First-principles data

1. gas-phase dissociative ionization e⁻ + BH2(OSiMe3) → BH2 + OSiMe3⁺ (rearranged) + 2 e⁻: CCSD(T)//ωB97X-D3(BJ) (remark: not checked against measurements) minimum energy thermochemically required for the reaction at 0 K 12.59 eV
2. gas-phase ion-pair formation e⁻ + SnHEt → SnEt⁺ + H⁻ + e⁻: CCSD(T)//ωB97X-D3(BJ) (remark: not checked against measurements) minimum energy thermochemically required for the reaction at 0 K 8.60 eV
3. SnF₂(OH)⁺ + OH⁻ channel in the electron-impact ion-pair dissociation of gas-phase SnF₂(OH)₂: ωB97M-V//ωB97X-D3(BJ) (remark: not checked against measurements) minimum energy thermochemically required for the reaction at 0 K 11.35 eV
4. the gas-phase dissociative ionization e⁻ + GaHBr2 → GaHBr⁺ + Br + 2 e⁻: ωB97M-V//ωB97X-D3(BJ) (remark: not checked against measurements) minimum energy thermochemically required for the reaction at 0 K 11.01 eV
5. electron-induced dipolar dissociation of gaseous InClBr into Cl⁻ and InBr⁺: B2GP-PLYP-D3(BJ)//ωB97X-D3(BJ) (remark: not checked against measurements) minimum energy thermochemically required for the reaction at 0 K 7.54 eV
6. ionizing electron collision that splits a free ZnCl molecule to give Cl + Zn⁺ + 2e: PBE0-D3(BJ)//ωB97X-D3(BJ) (remark: not checked against measurements) minimum energy thermochemically required for the reaction at 0 K 11.52 eV
7. dissociative electron attachment to gas-phase SeCl(NH₂) producing SeCl⁻ and NH₂: ωB97M-V//ωB97X-D3(BJ) (remark: not checked against measurements) minimum energy thermochemically required for the reaction at 0 K 0.19 eV
8. the gas-phase dissociative ionization e⁻ + AlMe3(SMe2) → AlMe2(SMe2)⁺ + CH3 + 2 e⁻: r2SCAN-D4//ωB97X-D3(BJ) (remark: not checked against measurements) minimum energy thermochemically required for the reaction at 0 K 8.30 eV
9. GaHF⁺ + Cl + 2e⁻ channel in electron ionization of gaseous GaHFCl: CCSD(T)//ωB97X-D3(BJ) (remark: not checked against measurements) minimum energy thermochemically required for the reaction at 0 K 12.30 eV
10. the gas-phase dissociative ionization e⁻ + ZrCl(NH2)3 → Zr(NH2)3 + Cl⁺ + 2 e⁻: r2SCAN-D4//ωB97X-D3(BJ) (remark: not checked against measurements) minimum energy thermochemically required for the reaction at 0 K 18.23 eV
11. MnO⁺ + Cl + 2e⁻ channel in electron ionization of gaseous MnOCl: r2SCAN-D4//ωB97X-D3(BJ) (remark: not checked against measurements) minimum energy thermochemically required for the reaction at 0 K 12.49 eV
12. gas-phase dissociative electron attachment e⁻ + Ti(tBu)Cl3 → TiCl3 + tBu⁻: r2SCAN-D4//ωB97X-D3(BJ) (remark: not checked against measurements) minimum energy thermochemically required for the reaction at 0 K 2.21 eV